Computed values

Task: estimate the PBEsol on r2SCAN geometries result for the recoil ejection of Br from the surface of p(2×2)-reconstructed Ge(100) slab (initially adsorbate-free, tilted dimers) with HBr added at an areal density of 1.6 nm⁻² (T = 0 K, cell area A = 1.28 nm², outward recoil ⊥ surface, outermost Br bound to 1 surface Ge) (remark: the same calculation in r2SCAN missed its lab check on differences between elements' cohesive energies).
Answer: frozen-atom removal energy (to take neutral Br far away with every atom frozen) 3.46 eV

Task: estimate the r2SCAN+rVV10 on r2SCAN geometries result for the recoil ejection of O from the surface of hydroxylated monoclinic HfO2 (-111) with terminal and bridging OH densities of 2.3 and 2.3 nm⁻² (oxygen at a depth of 1.75 Å from the slab's highest atom, attached through 3 O–Hf bonds, recoiling perpendicularly outward, 0 K, 1.31 nm² cell) (remark: not checked against measurements).
Answer: frozen-atom removal energy (to take neutral O far away with every atom frozen) 9.76 eV

Q: What does r²SCAN give for the recoil ejection of OH from the surface of OH-bearing amorphous InGaZnO4, rearranged (surface-normal impulse toward the vacuum on all of OH, linked to the slab by 2 O–Zn bonds, its O located 0.61 Å below the uppermost atom, 1.16 nm² cell at 0 K) (remark: not checked against measurements; a learned potential made the glass)?
A: The frozen-atom removal energy (to take neutral OH far away with every atom frozen) is 4.90 eV.

Task: estimate the r²SCAN result for the recoil ejection of F from the surface of F/Mo(100) at a coverage of 10.1 atoms/nm² (fluorine at the very top of the slab, attached through 2 F–Mo bonds, recoiling perpendicularly outward, 0 K, 0.79 nm² cell) (remark: this method missed its lab check on differences between elements' cohesive energies).
Answer: frozen-atom removal energy (to take neutral F far away with every atom frozen) 5.46 eV

Task: estimate the r2SCAN+rVV10 on r2SCAN geometries result for the recoil ejection of AlCl2 from the surface of initially bare α-Al2O3(0001), then modified (O replaced by 2 Cl: 5.1 per nm²) (kick along the outward normal to the group AlCl2 as a whole, which has 2 Al-Cl bonds to the surface and whose Al lies 1.59 Å below the highest atom, 1.37 nm² cell at 0 K) (remark: not checked against measurements).
Answer: frozen-atom removal energy (to take neutral AlCl2 far away with every atom frozen) 5.61 eV

Task: estimate the RPBE on r2SCAN geometries result for the recoil ejection of Al from the surface of O/Al(111) at a coverage of 10.9 atoms/nm² (out-of-plane outward kick to Al, surface bonds 9 Al-Al and 3 Al-O, 0.68 Å below the highest atom, 0.83 nm² cell, T 0 K) (remark: the same calculation in r2SCAN missed its lab check on differences between elements' cohesive energies).
Answer: frozen-atom removal energy (to take neutral Al far away with every atom frozen) 6.62 eV

Q: What does PBEsol on r2SCAN geometries give for the recoil ejection of Si from the surface of (101) surface of α-cristobalite (SiO2) with 4.9 Cl nm⁻² (silicon at a depth of 3.37 Å from the slab's highest atom, attached through 4 Si–O bonds, recoiling perpendicularly outward, 0 K, 1.63 nm² cell) (remark: not checked against measurements)?
A: The frozen-atom removal energy (to take neutral Si far away with every atom frozen) is 21.70 eV.

Q: What does HSE06 on r2SCAN geometries give for the recoil ejection of Si from the surface of β-Si3N4(10-10) surface, modified from bare by replacing 2 N with 3 O (0.8 nm⁻²) (outward normal recoil of Si (3 Si-N, 1 Si-O surface bonds, depth 2.20 Å below the top atom), cell area 1.32 nm², 0 K) (remark: not checked against measurements)?
A: The frozen-atom removal energy (to take neutral Si far away with every atom frozen) is 17.43 eV.

Q: What does r2SCAN+rVV10 on r2SCAN geometries give for the recoil ejection of CuCl from the surface of Cu(100), with half a layer of Cl in fourfold hollows (c(2×2)) (kick along the outward normal to the group CuCl as a whole with ligands that it shared with its neighbours, which has 8 Cu-Cu, 1 Cu-Cl and 3 Cl-Cu bonds to the surface and whose Cu lies 1.66 Å below the highest atom, 1.01 nm² cell at 0 K) (remark: the same calculation in r2SCAN missed its lab check on differences between elements' cohesive energies)?
A: The frozen-atom removal energy (to take neutral CuCl far away with every atom frozen) is 5.03 eV.

Task: estimate the r2SCAN+rVV10 on r2SCAN geometries result for the recoil ejection of MoCl from the surface of one-layer MoS2 with 2.9 S atoms per nm² replaced by Cl (outward-normal kick to the whole MoCl group incl. shared ligands, 4 Mo-S, 1 Mo-Cl and 2 Cl-Mo bonds to the surface, Mo 1.90 Å below the highest atom, 1.40 nm² cell, 0 K) (remark: not checked against measurements).
Answer: frozen-atom removal energy (to take neutral MoCl far away with every atom frozen) 9.47 eV

Task: estimate the RPBE on r2SCAN geometries result for the recoil ejection of F from the surface of F/Ru(0001) at a coverage of 4.0 atoms/nm² (fluorine at a depth of 0.01 Å from the slab's highest atom, attached through 3 F–Ru bonds, recoiling perpendicularly outward, 0 K, 0.76 nm² cell) (remark: the same calculation in r2SCAN missed its lab check on differences between elements' cohesive energies).
Answer: frozen-atom removal energy (to take neutral F far away with every atom frozen) 3.80 eV

Q: What does r²SCAN give for the recoil ejection of Cl from the surface of initially bare TiN(111), ending in Ti, then modified (N replaced by 3 Cl: 3.2 per nm²) (chlorine at the very top of the slab, attached through 3 Cl–Ti bonds, recoiling perpendicularly outward, 0 K, 0.93 nm² cell) (remark: not checked against measurements)?
A: The frozen-atom removal energy (to take neutral Cl far away with every atom frozen) is 4.69 eV.